Calculated properties

PdZrSrBaO$_6$ (F$\bar{4}$3m, #216) by r²SCAN+D3(BJ) (remark: doubtful: the cell and its end members may not have kept one structure) -> alloy formation enthalpy from the Fm$\bar{3}$m parent compounds Ba$_2$ZrPdO$_6$ and Sr$_2$ZrPdO$_6$ 5.180 meV/atom